Compound  Symmetry  Theory  Calculated bandgap energy [eV]
CsSnI3  P4/mbm, no. 127  HSE06 hybrid DFT  0.83
Ca2InS2Br3  C2/m  an optimally tuned hybrid with spin-orbit coupling  3.85